With DFT (r2SCAN), we obtain for orthorhombic CoRh2Zn in Pmc21 a mass density of 10.50 g cm⁻³, a formation energy with respect to competing phases of 9 meV atom⁻¹, a cohesion energy of 4.48 eV/atom and a total DOS at the Fermi energy of 0.47 per eV per atom.

Calculations on InTeCl in C2/m with optB86b-vdW yield a mass density of 4.69 g cm⁻³ and a formation energy with respect to competing phases of 44 meV atom⁻¹.

With r2SCAN+rVV10, we obtain for tetragonal Pb3LaO4Cl in I4mm a mass density of 7.97 g cm⁻³, a formation energy with respect to competing phases of 23 meV atom⁻¹ and a cohesion energy of 4.94 eV/atom.

With r2SCAN+rVV10, we obtain for tetragonal CaCuZnSi2 in I-4m2 a mass density of 4.50 g cm⁻³, a formation energy with respect to competing phases of -22 meV atom⁻¹, a cohesion energy of 3.95 eV/atom and a total DOS at the Fermi energy of 0.20 per eV per atom.